Simulation summary

Eu2SiO3Cl2 [I4/m] / r²SCAN / electron mass (in the ab plane) 0.57 m_e / electron mass (along c) 0.47 m_e
LaBi2O4At [P4/mmm] / r²SCAN / electron mass (in the ab plane) 0.14 m_e / electron mass (along c) 0.62 m_e
cesium molybdenyl iodate [Pna21] / r²SCAN / electron mass (along c) 0.97 m_e / electron mass (along b) 17 m_e / electron mass (along a) 29 m_e
C13H12F3IN2 [P-1] / r2SCAN+rVV10 / electron mass (at 2° from [01−1]) 4.9 m_e / electron mass (at 10° from [111]) 27 m_e / electron mass (at 13° from the normal to the bc plane) 45 m_e
CsSnIO6 [P312] / r²SCAN / electron mass (in the ab plane) 0.52 m_e / electron mass (along c) 0.94 m_e
K2Hg3F8 [C2/m] / r²SCAN / electron mass (along b) 0.62 m_e / electron mass (at 2° from c) 0.65 m_e / electron mass (at 2° from the normal to the bc plane) 0.93 m_e
K2HgReCl8 [P2/m] / r2SCAN+rVV10 / electron mass (along b) 1.4 m_e / electron mass (along [101]) 2.6 m_e
Ca2ZnSbAs [P21/m] / r2SCAN+rVV10 / electron mass (along b) 0.46 m_e / electron mass (at 5° from the normal to the bc plane) 0.66 m_e / electron mass (at 5° from c) 1.2 m_e
Na2MgPuCl8 [P2/m] / r2SCAN+rVV10 / electron mass (along [101]) 3.5 m_e
Rb4Ge(P2S6)2 [C2/c] / r2SCAN+rVV10 / electron mass (at 17° from [101]) 1.7 m_e / electron mass (at 19° from [10−1]) 2.4 m_e / electron mass (along b) 5.2 m_e
CrVWO6 [P-31c] / r2SCAN+U / electron mass (in the ab plane) 6.6 m_e / electron mass (along c) 1.3 m_e
Tl3Mg2PaSe6 [C2/m] / r2SCAN+rVV10 / electron mass (at 13° from the normal to the ab plane) 30 m_e
NaCe5S8 [I-4] / r²SCAN / electron mass (in the ab plane) 19 m_e / electron mass (along c) 21 m_e
CaAg2SnS4 [I222] / r²SCAN / electron mass (along a) 0.25 m_e / electron mass (along c) 0.43 m_e / electron mass (along b) 0.49 m_e
C12H24MnN6O8 [P-1] / r2SCAN+rVV10 / electron mass (at 14° from the normal to the bc plane) 4.8 m_e / electron mass (at 3° from b) 7.4 m_e
Cs2RbPdF6 [I4/mmm] / r²SCAN / electron mass (in the ab plane) 36 m_e
Tl2CeF6 [Immm] / r²SCAN / electron mass (along a) 7.9 m_e
KCu3Se2 [C2/m] / r²SCAN / electron mass (at 6° from the normal to the ab plane) 0.18 m_e / electron mass (at 6° from a) 0.24 m_e / electron mass (along b) 0.26 m_e
ErMn2O5 [Pbam] / r2SCAN+U / electron mass (along c) 1.7 m_e / electron mass (along b) 17 m_e / electron mass (along a) 27 m_e
NaCo2(SeO4)2(OH)·H2O [Cm] / r2SCAN+U / electron mass (at 17° from a) 0.55 m_e / electron mass (across that direction) 0.57 m_e
BaAg2F8 [I-4] / r²SCAN / electron mass (in the ab plane) 11 m_e / electron mass (along c) 49 m_e
NaAc(CN2)2 [I422] / r²SCAN / electron mass (in the ab plane) 0.73 m_e / electron mass (along c) 1.0 m_e
CsGeSbTe3 [P21/m] / r2SCAN+rVV10 / electron mass (along b) 0.12 m_e / electron mass (at 3° from a) 0.85 m_e / electron mass (at 3° from the normal to the ab plane) 5.0 m_e
Cs4Sn3Br10 [I4/mmm] / r2SCAN+rVV10 / electron mass (in the ab plane) 0.17 m_e / electron mass (along c) 12 m_e
Ca3GaP3 [Cmce] / r²SCAN / electron mass (along c) 0.46 m_e / electron mass (along b) 0.46 m_e / electron mass (along a) 0.79 m_e
C22H46N6S2 [P-1] / r2SCAN+rVV10 / electron mass (at 4° from the normal to the ab plane) 5.5 m_e / electron mass (at 19° from the normal to the ac plane) 18 m_e / electron mass (at 20° from a) 21 m_e
Ag2Cd(CO3)2 [R-3] / r²SCAN / electron mass (in the ab plane) 0.46 m_e / electron mass (along c) 1.2 m_e
ZnSnP4O12 [C2/c] / r²SCAN / electron mass (at 5° from c) 0.84 m_e / electron mass (at 5° from the normal to the bc plane) 1.4 m_e / electron mass (along b) 9.2 m_e
barium dodecahydro-closo-dodecaborate [P31c] / r²SCAN / electron mass (in the ab plane) 1.1 m_e / electron mass (along c) 0.92 m_e
C4H4Mn3O10P2 [P-1] / r2SCAN+U+rVV10 / electron mass (at 16° from [1−10]) 3.4 m_e / electron mass (at 17° from [110]) 3.9 m_e / electron mass (at 19° from the normal to the ab plane) 9.7 m_e
SrV2O(PO4)2 [Pnma] / r2SCAN+U / electron mass (along b) 39 m_e
HoCuS2 [Pnma] / r²SCAN / electron mass (along b) 0.32 m_e / electron mass (along c) 2.7 m_e / electron mass (along a) 3.4 m_e